* NiPt3MnFe (P4mm), at p = 6 GPa: WC (remark: not the ground state) average DOS within approximately ±0.2 eV of the Fermi level 1.249 states/eV per atom, near-EF spin polarization 9.14 %, largest on-site spin moment 3.180 Bohr magnetons
* La2FeAlSe6 (Fm-3m): PBEsol average DOS within approximately ±0.2 eV of the Fermi level 0.628 states/eV per atom, near-EF spin polarization -68.18 %, largest on-site spin moment 2.047 Bohr magnetons
* La2Sc4As2S (Cm): r2SCAN (remark: doubtful: the average over energy may be far from the value at the Fermi level itself, and can even change the other way) average DOS within approximately ±0.2 eV of the Fermi level 0.863 states/eV per atom
* Mo2NbTa (Pmmm): optB88-vdW average DOS within approximately ±0.2 eV of the Fermi level 0.671 states/eV per atom, mean Fermi speed 6.868 10⁵ m/s